Computed values

* scandium vanadium oxide ScVO3 (space group No. 73), temperature: 300: r²SCAN+U (remark: without scattering by spins) phonon thermal conductivity κph in the direction where it is highest, from the Boltzmann equation with r2SCAN+U at 300 K 16.75 W/(m K), average κL at 300 K without isotope scattering (r2SCAN+U, phonon BTE) 16.13 W/(m K), BTE-calculated LTC along the a axis at 300 K using r2SCAN+U 16.75 W/(m K), r2SCAN+U phonon thermal conductivity in the b direction at 300 K from the Boltzmann transport equation 16.67 W/(m K), r²SCAN+U Boltzmann transport lattice thermal conductivity κ_lat along [001] at 300 K 14.96 W/(m K)
* MgAg2GeTe4 (space group No. 82), temperature: 900, bands: hse06, carriers: electrons, doping: 19: AMSET without the carriers' screening of phonons (r²SCAN's bands fitted to HSE06's, with spin-orbit coupling) fraction of electron scattering due to polar phonons in the pure crystal at 900 K 82 %, 1/τ_POP (electrons, pure crystal, 900 K) 80.8 per ps, AMSET n-type conductivity at 900 K for n = 10¹⁹ cm⁻³ 47 S/cm, S (AMSET, ne = 10¹⁹ cm⁻³, T = 900 K) -367 uV/K
* Ti5Os (space group Cmmm): DFT-r2SCAN crystallographic density Dx 7.28 g cm⁻³, decomposition energy ΔEd (compound minus competing phases) 30 meV per atom, E_coh per atom 5.52 eV per atom, density of states at the Fermi level 1.10 per eV per atom
* intermetallic Fe5Ir(021) surface (space group No. 65): DFT-r2SCAN surface energy σ 2.6 J m⁻²
* aluminum molybdenum oxide AlMoO3 (space group No. 11): DFT-r2SCAN crystallographic density Dx 5.10 g cm⁻³, decomposition energy ΔEd (compound minus competing phases) 133 meV per atom, E_coh per atom 6.02 eV per atom
* beryllium indium gallium selenide BeInGaSe4 (space group No. 82): DFT-r2SCAN calculated E_gap 2.0 eV
* magnesium boride Mg2B (space group No. 166): r²SCAN, from the Fermi surface ⟨ħω_p⟩ 5.86 eV
* Fe3Co3Si2 (space group R3m), (01-18) surface: DFT-r2SCAN surface energy σ 2.4 J m⁻²
* lithium barium niobium nitride Li3Ba2NbN4 (space group No. 15): r²SCANh net spin moment 0.0 μB/atom
* double perovskite MoCaSr2O6: ensemble Monte Carlo (on r²SCAN's valleys corrected by HSE06) (remark: with couplings borrowed from higher states) relative decrease in electron velocity between the peak-velocity field and twice that field 6 %, peak electron drift velocity 0.81 10⁷ cm/s, field E at which electron vd reaches 90% of v_max 650 kV/cm, Monte Carlo electron mobility along the field 39 cm2/V·s, ensemble-averaged electron energy at a field strength of 300 kV/cm 0.068 eV, average electron transit velocity for the first 50 nm traveled in a 300 kV/cm field 0.573 10⁷ cm/s
* BaMo2O12P2 (space group No. 14): DFT-HSE06 calculated Eg^dir 4.55 eV, calculated SOC-corrected band gap 4.48 eV
* Y2FeCrO6 (space group P21/c): r²SCAN+U maximum local magnetic moment 3.94 Bohr magnetons, saturation magnetization 0.00 T, magnetic energy difference ΔE = E_other − EFM (lowest-energy other order) -94 meV per magnetic atom